First-principles data

crystal & symmetry & system & functional & remark & CQ(⁹⁵Mo) [MHz] \\
\hline
monoclinic HfO2 & P21/c, no. 14 & Mo(Hf), charge +1, spin 1/2, about C1 symmetry, nucleus: Mo with 7 O at 1.89 to 2.26 Å, part of the defect and with the most spin & PBEsol on HSE06 geometries & not checked against measurements & 9.67 \\
diamond cubic Si & Fd-3m & interstitial Mo, charge +1, spin 1/2, about C3v symmetry, nucleus: Mo with 10 Si at 2.43 to 2.80 Å, part of the defect and with the most spin & r2SCAN on HSE06 geometries & not checked against measurements; sensitive to the k-mesh & -1.09 \\